Calculated properties

PET-OMAD-S (machine-learned potential) run on AlAg₆Sb [Pmm2] finished: formation enthalpy = -0.02 eV atom⁻¹